Calculated properties

Au₃Bi₄Pr₃ in I-43d
functional: r²SCAN+rVV10
vibrational Helmholtz energy A_vib at 50 K: 15 meV atom⁻¹
vibrational Helmholtz energy A_vib at 100 K: 6 meV atom⁻¹
vibrational Helmholtz energy A_vib at 200 K: -26 meV atom⁻¹
vibrational Helmholtz energy A_vib at 298 K: -70 meV atom⁻¹
vibrational Helmholtz energy A_vib at 600 K: -251 meV atom⁻¹
vibrational Helmholtz energy A_vib at 1000 K: -551 meV atom⁻¹

F₃Ir₂O₂ in C2/c
functional: r2SCAN meta-GGA
vibrational Helmholtz energy A_vib at 50 K: 67 meV atom⁻¹
vibrational Helmholtz energy A_vib at 100 K: 66 meV atom⁻¹
vibrational Helmholtz energy A_vib at 200 K: 57 meV atom⁻¹
vibrational Helmholtz energy A_vib at 298 K: 41 meV atom⁻¹
vibrational Helmholtz energy A_vib at 600 K: -45 meV atom⁻¹
vibrational Helmholtz energy A_vib at 1000 K: -213 meV atom⁻¹

Ca5MgS6 in C2/m
functional: r2SCAN meta-GGA
vibrational Helmholtz energy A_vib at 50 K: 38 meV atom⁻¹
vibrational Helmholtz energy A_vib at 100 K: 35 meV atom⁻¹
vibrational Helmholtz energy A_vib at 200 K: 22 meV atom⁻¹
vibrational Helmholtz energy A_vib at 298 K: -3 meV atom⁻¹
vibrational Helmholtz energy A_vib at 600 K: -119 meV atom⁻¹
vibrational Helmholtz energy A_vib at 1000 K: -331 meV atom⁻¹

Ag5Al2F12 in C2/m
functional: r2SCAN meta-GGA
vibrational Helmholtz energy A_vib at 50 K: 46 meV atom⁻¹
vibrational Helmholtz energy A_vib at 100 K: 42 meV atom⁻¹
vibrational Helmholtz energy A_vib at 200 K: 26 meV atom⁻¹
vibrational Helmholtz energy A_vib at 298 K: 0.0 meV atom⁻¹
vibrational Helmholtz energy A_vib at 600 K: -119 meV atom⁻¹
vibrational Helmholtz energy A_vib at 1000 K: -335 meV atom⁻¹

O₄ScV in P2/c
functional: r2SCAN meta-GGA
vibrational Helmholtz energy A_vib at 50 K: 74 meV atom⁻¹
vibrational Helmholtz energy A_vib at 100 K: 73 meV atom⁻¹
vibrational Helmholtz energy A_vib at 200 K: 67 meV atom⁻¹
vibrational Helmholtz energy A_vib at 298 K: 53 meV atom⁻¹
vibrational Helmholtz energy A_vib at 600 K: -23 meV atom⁻¹
vibrational Helmholtz energy A_vib at 1000 K: -179 meV atom⁻¹

NZP-type CaO₂₄P₆Zr₄
functional: r2SCAN meta-GGA
vibrational Helmholtz energy A_vib at 50 K: 90 meV atom⁻¹
vibrational Helmholtz energy A_vib at 100 K: 89 meV atom⁻¹
vibrational Helmholtz energy A_vib at 200 K: 80 meV atom⁻¹
vibrational Helmholtz energy A_vib at 298 K: 65 meV atom⁻¹
vibrational Helmholtz energy A_vib at 600 K: -11 meV atom⁻¹
vibrational Helmholtz energy A_vib at 1000 K: -164 meV atom⁻¹

Ge₂K₂O₆Zn in C222₁
functional: r2SCAN meta-GGA
vibrational Helmholtz energy A_vib at 50 K: 62 meV atom⁻¹
vibrational Helmholtz energy A_vib at 100 K: 59 meV atom⁻¹
vibrational Helmholtz energy A_vib at 200 K: 45 meV atom⁻¹
vibrational Helmholtz energy A_vib at 298 K: 24 meV atom⁻¹
vibrational Helmholtz energy A_vib at 600 K: -79 meV atom⁻¹
vibrational Helmholtz energy A_vib at 1000 K: -270 meV atom⁻¹

Rb₂Te₂ in P-62m
functional: r²SCAN+rVV10
vibrational Helmholtz energy A_vib at 50 K: 10 meV atom⁻¹
vibrational Helmholtz energy A_vib at 100 K: -1 meV atom⁻¹
vibrational Helmholtz energy A_vib at 200 K: -41 meV atom⁻¹
vibrational Helmholtz energy A_vib at 298 K: -92 meV atom⁻¹
vibrational Helmholtz energy A_vib at 600 K: -294 meV atom⁻¹
vibrational Helmholtz energy A_vib at 1000 K: -622 meV atom⁻¹

BaYCuSe3 in Cmcm
functional: r²SCAN+rVV10
vibrational Helmholtz energy A_vib at 50 K: 23 meV atom⁻¹
vibrational Helmholtz energy A_vib at 100 K: 17 meV atom⁻¹
vibrational Helmholtz energy A_vib at 200 K: -7 meV atom⁻¹
vibrational Helmholtz energy A_vib at 298 K: -43 meV atom⁻¹
vibrational Helmholtz energy A_vib at 600 K: -197 meV atom⁻¹
vibrational Helmholtz energy A_vib at 1000 K: -462 meV atom⁻¹

brownmillerite Ca₂FeGaO₅
functional: r²SCAN+U
vibrational Helmholtz energy A_vib at 50 K: 62 meV atom⁻¹
vibrational Helmholtz energy A_vib at 100 K: 60 meV atom⁻¹
vibrational Helmholtz energy A_vib at 200 K: 51 meV atom⁻¹
vibrational Helmholtz energy A_vib at 298 K: 34 meV atom⁻¹
vibrational Helmholtz energy A_vib at 600 K: -54 meV atom⁻¹
vibrational Helmholtz energy A_vib at 1000 K: -228 meV atom⁻¹

Eu₂PdSi₃ in P6/mmm
functional: r2SCAN meta-GGA
vibrational Helmholtz energy A_vib at 50 K: 34 meV atom⁻¹
vibrational Helmholtz energy A_vib at 100 K: 30 meV atom⁻¹
vibrational Helmholtz energy A_vib at 200 K: 11 meV atom⁻¹
vibrational Helmholtz energy A_vib at 298 K: -19 meV atom⁻¹
vibrational Helmholtz energy A_vib at 600 K: -151 meV atom⁻¹
vibrational Helmholtz energy A_vib at 1000 K: -386 meV atom⁻¹

orthorhombic perovskite GaO₃Y
functional: r2SCAN meta-GGA
vibrational Helmholtz energy A_vib at 50 K: 64 meV atom⁻¹
vibrational Helmholtz energy A_vib at 100 K: 63 meV atom⁻¹
vibrational Helmholtz energy A_vib at 200 K: 55 meV atom⁻¹
vibrational Helmholtz energy A_vib at 298 K: 39 meV atom⁻¹
vibrational Helmholtz energy A_vib at 600 K: -45 meV atom⁻¹
vibrational Helmholtz energy A_vib at 1000 K: -213 meV atom⁻¹

AgO₇ScV₂ in C2
functional: r2SCAN meta-GGA
vibrational Helmholtz energy A_vib at 50 K: 68 meV atom⁻¹
vibrational Helmholtz energy A_vib at 100 K: 66 meV atom⁻¹
vibrational Helmholtz energy A_vib at 200 K: 54 meV atom⁻¹
vibrational Helmholtz energy A_vib at 298 K: 34 meV atom⁻¹
vibrational Helmholtz energy A_vib at 600 K: -62 meV atom⁻¹
vibrational Helmholtz energy A_vib at 1000 K: -243 meV atom⁻¹

CoPd₂ in Immm
functional: r2SCAN meta-GGA
vibrational Helmholtz energy A_vib at 50 K: 28 meV atom⁻¹
vibrational Helmholtz energy A_vib at 100 K: 25 meV atom⁻¹
vibrational Helmholtz energy A_vib at 200 K: 6 meV atom⁻¹
vibrational Helmholtz energy A_vib at 298 K: -25 meV atom⁻¹
vibrational Helmholtz energy A_vib at 600 K: -162 meV atom⁻¹
vibrational Helmholtz energy A_vib at 1000 K: -402 meV atom⁻¹

MgO₁₂P₃TiW in Cc
functional: r²SCAN+U
vibrational Helmholtz energy A_vib at 50 K: 91 meV atom⁻¹
vibrational Helmholtz energy A_vib at 100 K: 90 meV atom⁻¹
vibrational Helmholtz energy A_vib at 200 K: 82 meV atom⁻¹
vibrational Helmholtz energy A_vib at 298 K: 69 meV atom⁻¹
vibrational Helmholtz energy A_vib at 600 K: -5 meV atom⁻¹
vibrational Helmholtz energy A_vib at 1000 K: -153 meV atom⁻¹

Ba₃O₉Rh₂Zr in P6₃/mmc
functional: r2SCAN meta-GGA
vibrational Helmholtz energy A_vib at 50 K: 55 meV atom⁻¹
vibrational Helmholtz energy A_vib at 100 K: 53 meV atom⁻¹
vibrational Helmholtz energy A_vib at 200 K: 41 meV atom⁻¹
vibrational Helmholtz energy A_vib at 298 K: 21 meV atom⁻¹
vibrational Helmholtz energy A_vib at 600 K: -79 meV atom⁻¹
vibrational Helmholtz energy A_vib at 1000 K: -269 meV atom⁻¹

NbO₂ in P-1
functional: r2SCAN meta-GGA
vibrational Helmholtz energy A_vib at 50 K: 68 meV atom⁻¹
vibrational Helmholtz energy A_vib at 100 K: 67 meV atom⁻¹
vibrational Helmholtz energy A_vib at 200 K: 59 meV atom⁻¹
vibrational Helmholtz energy A_vib at 298 K: 44 meV atom⁻¹
vibrational Helmholtz energy A_vib at 600 K: -38 meV atom⁻¹
vibrational Helmholtz energy A_vib at 1000 K: -202 meV atom⁻¹

HgIn₄Te₃ in P2/c
functional: r²SCAN+rVV10
vibrational Helmholtz energy A_vib at 50 K: 12 meV atom⁻¹
vibrational Helmholtz energy A_vib at 100 K: 1 meV atom⁻¹
vibrational Helmholtz energy A_vib at 200 K: -35 meV atom⁻¹
vibrational Helmholtz energy A_vib at 298 K: -84 meV atom⁻¹
vibrational Helmholtz energy A_vib at 600 K: -278 meV atom⁻¹
vibrational Helmholtz energy A_vib at 1000 K: -595 meV atom⁻¹

Ru₂Sc in P6₃/mmc
functional: r2SCAN meta-GGA
vibrational Helmholtz energy A_vib at 50 K: 30 meV atom⁻¹
vibrational Helmholtz energy A_vib at 100 K: 27 meV atom⁻¹
vibrational Helmholtz energy A_vib at 200 K: 8 meV atom⁻¹
vibrational Helmholtz energy A_vib at 298 K: -21 meV atom⁻¹
vibrational Helmholtz energy A_vib at 600 K: -155 meV atom⁻¹
vibrational Helmholtz energy A_vib at 1000 K: -391 meV atom⁻¹

AgCs₂S₄Ta in Fddd
functional: r²SCAN+rVV10
vibrational Helmholtz energy A_vib at 50 K: 28 meV atom⁻¹
vibrational Helmholtz energy A_vib at 100 K: 20 meV atom⁻¹
vibrational Helmholtz energy A_vib at 200 K: -7 meV atom⁻¹
vibrational Helmholtz energy A_vib at 298 K: -45 meV atom⁻¹
vibrational Helmholtz energy A_vib at 600 K: -203 meV atom⁻¹
vibrational Helmholtz energy A_vib at 1000 K: -472 meV atom⁻¹

MnCrVS4 in Cm
functional: r2SCAN meta-GGA
vibrational Helmholtz energy A_vib at 50 K: 43 meV atom⁻¹
vibrational Helmholtz energy A_vib at 100 K: 41 meV atom⁻¹
vibrational Helmholtz energy A_vib at 200 K: 29 meV atom⁻¹
vibrational Helmholtz energy A_vib at 298 K: 8 meV atom⁻¹
vibrational Helmholtz energy A_vib at 600 K: -100 meV atom⁻¹
vibrational Helmholtz energy A_vib at 1000 K: -301 meV atom⁻¹

CsK(ClO4)2 in R-3m
functional: r2SCAN meta-GGA
vibrational Helmholtz energy A_vib at 50 K: 80 meV atom⁻¹
vibrational Helmholtz energy A_vib at 100 K: 75 meV atom⁻¹
vibrational Helmholtz energy A_vib at 200 K: 58 meV atom⁻¹
vibrational Helmholtz energy A_vib at 298 K: 33 meV atom⁻¹
vibrational Helmholtz energy A_vib at 600 K: -76 meV atom⁻¹
vibrational Helmholtz energy A_vib at 1000 K: -271 meV atom⁻¹

Mg2V3O8 in C2/m
functional: r²SCAN+U
vibrational Helmholtz energy A_vib at 50 K: 74 meV atom⁻¹
vibrational Helmholtz energy A_vib at 100 K: 73 meV atom⁻¹
vibrational Helmholtz energy A_vib at 200 K: 67 meV atom⁻¹
vibrational Helmholtz energy A_vib at 298 K: 54 meV atom⁻¹
vibrational Helmholtz energy A_vib at 600 K: -21 meV atom⁻¹
vibrational Helmholtz energy A_vib at 1000 K: -174 meV atom⁻¹

orthorhombic Co₂Si
functional: r2SCAN meta-GGA
vibrational Helmholtz energy A_vib at 50 K: 48 meV atom⁻¹
vibrational Helmholtz energy A_vib at 100 K: 47 meV atom⁻¹
vibrational Helmholtz energy A_vib at 200 K: 36 meV atom⁻¹
vibrational Helmholtz energy A_vib at 298 K: 17 meV atom⁻¹
vibrational Helmholtz energy A_vib at 600 K: -83 meV atom⁻¹
vibrational Helmholtz energy A_vib at 1000 K: -273 meV atom⁻¹